Computed values

With HSE06 on r2SCAN geometries, we obtain for a Ga atom (bonded to 4 O; 3.93 Å from the defect) at interstitial H (charge -1; as a hydroxyl; nearest metals Zn at 2.3 Å, Zn at 2.6 Å, Zn at 2.6 Å, In at 2.7 Å and Ga at 3.0 Å) in amorphous In-Ga-Zn-O (In:Ga:Zn = 5:1:3) (remark: such values missed their lab check; a learned potential made the glass; it may ionize in a larger cell; metals trap two of the electrons, and in HSE06 such forms are almost never as stable as charge +1) a quadrupole coupling C_Q of ⁷¹Ga of 19.3 MHz.

With HSE06 on r2SCAN geometries, we obtain for a Ga atom (with a share of the trapped electrons; neighbours O at 1.85, 1.90 and 1.91 Å; nearest metal Ga at 2.37 Å; 4.1 Å from the defect) at an O vacancy holding one H (charge -1; as H on metal; the missing O was bonded to 1 Ga and 3 Zn; nearest metals Ga at 1.8 Å, Zn at 1.9 Å, Zn at 2.2 Å, Zn at 2.6 Å and Zn at 3.3 Å) in amorphous In-Ga-Zn-O (In:Ga:Zn = 1:3:6) (remark: such values missed their lab check; a learned potential made the glass; metals trap two of the electrons, and in HSE06 such forms are almost never as stable as charge +1) a quadrupole coupling C_Q of ⁷¹Ga of -23.8 MHz and a field-gradient asymmetry η of 0.50.

Calculations on a Ga atom (neighbours O at 1.85, 1.86 and 1.88 Å; H at 1.70 Å; nearest metal Ga at 3.14 Å; 1.7 Å from the defect) at an O vacancy holding one H (charge +1; as H on metal; the missing O was bonded to 2 Ga and 1 Zn; nearest metals Ga at 1.8 Å, Ga at 2.1 Å, Ga at 3.2 Å, Zn at 3.4 Å and Zn at 3.4 Å) in amorphous In-Ga-Zn-O (In:Ga:Zn = 1:1:2) with LAK on r2SCAN geometries (remark: such values missed their lab check; a learned potential made the glass; includes a lasting rearrangement of the glass) yield a quadrupole coupling C_Q of ⁷¹Ga of 16.3 MHz and a field-gradient asymmetry η of 0.65.

Calculations on a Ga atom (bonded to 4 O; 3.59 Å from the defect) at interstitial H (charge -1; as H on metal; nearest metals In at 2.0 Å, In at 2.0 Å, Zn at 2.4 Å, Zn at 2.9 Å and In at 3.1 Å) in low-density amorphous InGaZnO4 (5.53 g/cm³) with DFT (r2SCAN) (remark: such values missed their lab check; a learned potential made the glass; usually not the lowest form at this charge) yield a quadrupole coupling C_Q of ⁷¹Ga of 12.4 MHz and a field-gradient asymmetry η of 0.55.

With DFT (r2SCAN), we obtain for a Ga atom (bonded to 4 O; to 5 O without the defect; 3.21 Å from the defect) at interstitial H (charge +1; as a hydroxyl; nearest metals Zn at 2.4 Å, Ga at 2.4 Å, In at 2.4 Å, Ga at 2.8 Å and In at 2.8 Å) in amorphous In-Ga-Zn-O (In:Ga:Zn = 1:2:1) (remark: such values missed their lab check; a learned potential made the glass) a quadrupole coupling C_Q of ⁷¹Ga of 24.9 MHz and a field-gradient asymmetry η of 0.76.

Calculations on a Ga atom (with a share of the trapped electrons; neighbours O at 1.86, 1.89 and 1.94 Å; nearest metal In at 2.71 Å; 1.7 Å from the defect) at an O vacancy (charge 0; the missing O was bonded to 3 In and 1 Ga; nearest metals In at 1.7 Å, Ga at 1.7 Å, In at 2.6 Å, In at 2.8 Å and In at 3.5 Å) in amorphous In-Ga-Zn-O (In:Ga:Zn = 3:1:1) with DFT (r2SCAN) (remark: such values missed their lab check; a learned potential made the glass) yield a quadrupole coupling C_Q of ⁷¹Ga of 15.1 MHz and a field-gradient asymmetry η of 0.59.

With DFT (r2SCAN), we obtain for a Ga atom (bonded to 5 O; to 4 O without the defect; 3.38 Å from the defect) at an O vacancy holding one H (charge -1; as H on metal; the missing O was bonded to 2 In and 2 Zn; nearest metals Zn at 1.5 Å, Zn at 2.1 Å, In at 2.5 Å, In at 2.5 Å and In at 2.9 Å) in amorphous In-Ga-Zn-O (In:Ga:Zn = 2:1:1) (remark: such values missed their lab check; a learned potential made the glass; it may ionize in a larger cell; metals trap two of the electrons, and in HSE06 such forms are almost never as stable as charge +1; includes a lasting rearrangement of the glass; the sign means little, as η is near 1) a quadrupole coupling C_Q of ⁷¹Ga of -16.4 MHz and a field-gradient asymmetry η of 0.95.

Calculations on a Ga atom (bonded to 5 O; 3.33 Å from the defect) at interstitial H (charge +1; as a hydroxyl; nearest metals Ga at 2.3 Å, Ga at 2.3 Å, Zn at 2.7 Å, In at 2.8 Å and Zn at 3.0 Å) in amorphous In-Ga-Zn-O (In:Ga:Zn = 2:1:2) with LAK on r2SCAN geometries (remark: such values missed their lab check; a learned potential made the glass) yield a quadrupole coupling C_Q of ⁷¹Ga of 14.5 MHz.

With DFT (r2SCAN), we obtain for a Ga atom (bonded to 4 O at 1.82 to 1.90 Å) in amorphous In-Ga-Zn oxide (In:Ga:Zn = 4:2:3) (defect-free, quenched sample 4) (remark: such values missed their lab check; a learned potential made the glass) a quadrupole coupling C_Q of ⁷¹Ga of 17.2 MHz and a field-gradient asymmetry η of 0.78.

With DFT (r2SCAN), we obtain for a Ga atom (bonded to 5 O; 3.92 Å from the defect) at an O vacancy (charge 0; the missing O was bonded to 4 Ga; nearest metals Ga at 1.5 Å, Ga at 1.8 Å, Ga at 2.3 Å, Ga at 2.3 Å and Ga at 3.4 Å) in a-Ga2O3 (remark: such values missed their lab check; a learned potential made the glass) a quadrupole coupling C_Q of ⁷¹Ga of 17.3 MHz and a field-gradient asymmetry η of 0.71.

With LAK on r2SCAN geometries, we obtain for a Ga atom (bonded to 4 O at 1.80 to 1.94 Å) in amorphous In-Ga-Zn-O (In:Ga:Zn = 1:4:1) (melt-quench model no. 1, without defects) (remark: such values missed their lab check; a learned potential made the glass) a quadrupole coupling C_Q of ⁷¹Ga of 18.0 MHz.

With DFT (r2SCAN), we obtain for a Ga atom (bonded to 4 O at 1.81 to 1.89 Å) in amorphous In-Ga-Zn-O (In:Ga:Zn = 3:1:2) (melt-quench model no. 6, without defects) (remark: such values missed their lab check; a learned potential made the glass) a quadrupole coupling C_Q of ⁷¹Ga of -16.2 MHz and a field-gradient asymmetry η of 0.72.

Calculations on a Ga atom (bonded to 5 O; 3.46 Å from the defect) at an O vacancy holding one H (charge -1; as H on metal; the missing O was bonded to 2 In and 2 Ga; nearest metals In at 2.0 Å, In at 2.3 Å, Ga at 2.3 Å, Ga at 2.3 Å and In at 2.9 Å) in amorphous In-Ga-Zn-O (In:Ga:Zn = 3:2:1) with LAK on r2SCAN geometries (remark: such values missed their lab check; a learned potential made the glass; it may ionize in a larger cell; metals trap two of the electrons, and in HSE06 such forms are almost never as stable as charge +1; the sign means little, as η is near 1) yield a quadrupole coupling C_Q of ⁷¹Ga of 16.6 MHz.

Calculations on a Ga atom (bonded to 5 O; 3.43 Å from the defect) at an O vacancy (charge +2; the missing O was bonded to 3 In and 1 Zn; nearest metals In at 2.4 Å, In at 2.4 Å, In at 2.5 Å, Zn at 2.5 Å and Zn at 3.2 Å) in amorphous In-Ga-Zn-O (In:Ga:Zn = 4:1:1) with LAK on r2SCAN geometries (remark: such values missed their lab check; a learned potential made the glass; the sign means little, as η is near 1) yield a quadrupole coupling C_Q of ⁷¹Ga of -12.3 MHz.

Calculations on a Ga atom (with a share of the trapped electrons; neighbours O at 1.84, 1.89 and 2.03 Å; nearest metal Ga at 2.57 Å; 1.54 Å from the defect) at an O vacancy (charge 0; the missing O was bonded to 3 Ga; nearest metals Ga at 1.4 Å, Ga at 1.5 Å, Ga at 2.3 Å, Ga at 2.7 Å and Ga at 3.4 Å) in amorphous indium-gallium oxide (1:5 In:Ga) with LAK on r2SCAN geometries (remark: such values missed their lab check; a learned potential made the glass; includes a lasting rearrangement of the glass) yield a quadrupole coupling C_Q of ⁷¹Ga of -28.0 MHz and a field-gradient asymmetry η of 0.83.

With DFT (r2SCAN), we obtain for a Ga atom (bonded to 4 O; 3.57 Å from the defect) at interstitial H (charge -1; as H on metal; nearest metals Zn at 1.6 Å, Zn at 1.7 Å, Zn at 2.9 Å, Ga at 3.0 Å and Zn at 3.2 Å) in amorphous gallium-zinc oxide (1:2 Ga:Zn) (remark: such values missed their lab check; a learned potential made the glass; usually not the lowest form at this charge; the sign means little, as η is near 1) a quadrupole coupling C_Q of ⁷¹Ga of 20.7 MHz and a field-gradient asymmetry η of 0.96.